Simulation summary

formula & space group & case & theory & remark & result \\
\hline
HfZr2Cu & P4/mmm & +0.8% equibiaxial strain in (001) & DFT (LDA) & without LO-TO splitting & highest Γ-point phonon frequency 184 cm⁻¹ \\
Y2Mn2IrRuGe4 & C222 & - & r2SCAN+rVV10 & - & net magnetic moment μ 0.62 μB/atom \\
Y2InCu3O6 & C2/m & P = 4 GPa & DFT (r2SCAN) & - & calculated band gap 2.28 eV \\
NiSnF6 & R-3 & P = 5 GPa & PBEsol+U & - & largest single-site spin moment (m_max) 1.788 μ_B \\
BeHgCd2S4 & R3m & - & hybrid DFT (HSE06) & - & atomic volume 22.7 A^3/atom \\
VAgGa2 & P4/mmm & - & PET-OMAD-S (machine-learned potential) & - & bulk modulus K 115 GPa \\
AgHg2GaSe3S & Cm & - & DFT-PBEsol & - & minimum optical phonon frequency ω_min at the Γ point (imaginary modes negative) 22.87 cm⁻¹ \\
Li2TlAsI6 & R-3 & - & GW (G₀W₀@PBE) & - & calculated band gap 2.90 eV \\
InAl3P2Sb2 & Cm & shear strain of +2.25% between the [010] and [001] directions & hybrid DFT (HSE06) & - & calculated E_g (direct) 1.296 eV; total energy per atom referenced to zero strain 1.458 meV atom⁻¹; shear stress σ_s 0.803 GPa \\
YMgAl & Imma & - & AM05 & - & formation energy from the elements -0.28 eV atom⁻¹ \\
HfPt3S8 & P-3m1 & -1.5% biaxial strain in the (0001) plane & MACE-MPA-0+D3(BJ) (machine-learned potential) & - & total energy per atom referenced to zero strain 5.523 meV atom⁻¹; ⟨σ_∥⟩ (tension positive) -3.104 GPa \\
Ca2Rh2Hg & Immm & - & DFT-PBEsol & - & minimum optical phonon frequency ω_min at the Γ point (imaginary modes negative) 74.08 cm⁻¹ \\
CuCd2GaSe4 & I-4 & -1.2% equibiaxial strain in (110) & DFT-PBEsol & without LO-TO splitting & highest Γ-point phonon frequency 245 cm⁻¹ \\
NaGaTe2 & I4/mcm & - & CAM-B3LYP & - & calculated band gap 3.46 eV \\
CuZn2BS4 & I-4 & - & HSEsol & - & elastic constant C33 139.2 GPa; elastic constant C44 63.36 GPa; highest Γ-point phonon frequency of the simulation cell 665.9 cm⁻¹; Voigt-Reuss-Hill Poisson ratio ν_VRH 0.293; isotropic aggregate V_P 6.239 km/s; polycrystalline shear wave velocity 3.377 km/s \\
Cs2MgI4 & I4/mmm & - & BLYP & doubtful & directional harmonic mean hole mass ⟨1/m_h*⟩⁻¹ 2.058 m_0 \\
LaHfSbO6 & P312 & - & PET-MAD-S 1.6 (machine-learned potential) & - & minimum optical phonon frequency ω_min at the Γ point (imaginary modes negative) 101.7 cm⁻¹; mean κ_lat (T = 300 K) 6.135 W/mK; κ_L perpendicular to c at 300 K 6.830 W/mK; c-axis lattice thermal conductivity at 300 K 4.745 W/mK; mean κ_lat of the monoisotopic crystal at T = 300 K 6.150 W/mK \\
AuCoP & P4/nmm & - & DFT (r2SCAN) & - & crystal density 11.38 g/cm^3; mean nearest-neighbour distance 2.280 Å; unit cell dimension a 3.891 Å; c-axis length 5.533 Å; average first-shell bond length around the Au site 2.387 Å \\
Al2NP & P3m1 & - & PET-MAD-S 1.6 (machine-learned potential) & - & atomic volume 14.9 A^3/atom \\
Si5C & I-4m2 & P = 10 GPa & hybrid DFT (HSE06) & - & calculated band gap 0.00 eV \\
BeZn3S2Se2 & Cmm2 & -0.5% biaxial strain in the (001) plane & DFT-PBEsol & - & low-frequency dielectric constant 9.2 \\
SrSnSeTe & Pmm2 & - & OFR2 & - & atomic volume 32.4 A^3/atom \\
Pt3TeS5 & Cm & +1.5% uniaxial strain along [010] & BEEF-vdW & doubtful: it relaxed to a cell whose proportions differ from the given one's by over 8% & atomic volume 22.5 A^3/atom \\
GaAl3N2P2 & P3m1 & - & WC & - & minimum optical phonon frequency ω_min at the Γ point (imaginary modes negative) 73.94 cm⁻¹ \\